formula  space group  system  functional  remark  net spin within the atom's Voronoi cell [electrons]
diamond cubic Si  Fd-3m  interstitial Fe next to interstitial H, charge +2, spin 3/2, about Cs symmetry, nucleus: Si with 4 Si at 2.36 to 2.41 Å and 1 Fe at 2.77 Å, 2.77 Å from the atom with the most spin, mean of 2 alike  DD-PBE0 on HSE06 geometries  -  0.003
monoclinic HfO2  P21/c  Ta on Hf's site, charge 0, spin 1/2, about C1 symmetry, nucleus: Hf with 7 O at 2.04 to 2.24 Å, 3.42 Å from the atom with the most spin  PBEsol on HSE06 geometries  -  0.013
4H-SiC  P63mc  P on C's site next to a vacancy of C, 4H polytype, charge 0, spin 1/2, on the hexagonal site of C and the quasi-cubic site of C, about Cs symmetry, nucleus: Si with 4 C at 1.88 to 1.89 Å, 3.11 Å from the atom with the most spin, mean of 2 alike  DD-PBE0 on HSE06 geometries  this charge is never the stable one  0.006